Ca-Pd-Sn compound Ca₃Pd₂Sn₃ [C2/m] / DFT (r2SCAN) / formation energy: -0.75 eV per atom
Ca2V2O7 [C2/m], (110) surface, 5.6 Å film / DFT (PBEsol) / specific surface energy: 0.58 J m-2
HfTi3Cu2 [P4mm], (110) surface, 4.2 Å film / hybrid DFT (HSE06) (remark: doubtful: it includes the strain energy of another functional's geometry) / specific surface energy: 2.06 J m-2
Mg-Zr compound MgZr₃ [R-3m] / EAM (force field) / arithmetic mean of the Voigt and Reuss shear moduli: 28.71 GPa / Young's modulus (Voigt–Reuss–Hill average): 77.53 GPa / elastic constant C11: 141.6 GPa / elastic constant C12: 69.85 GPa / elastic constant C13: 51.31 GPa / elastic constant C33: 147.5 GPa
Mg-Pd-Sn compound Mg₅Pd₆Sn [P2/m] / DFT (PBEsol) / D(E) averaged from about 0.4 eV below to about 0.4 eV above E_F: 0.379 states/eV per atom
beryllium yttrium chromium sulfide BeY₃CrS₇ [P6₃], antimony-on-sulfur substitution (site 2 of 3), 1 in 14 / r2SCAN+rVV10 (remark: not the ground state) / total magnetic moment per cell: 5 μB / max. atomic spin moment m_s: 2.916 μB
Ti-Ru-Pt-Al compound Ti₂Ru₄PtAl₃ [Cm] / rev-vdW-DF2 / D(E) averaged from about 0.4 eV below to about 0.4 eV above E_F: 0.373 states/eV per atom
Mg2SeTe [P3m1], (11-20) surface, 13.2 Å film / DFT (PBEsol) / IP: 5.88 eV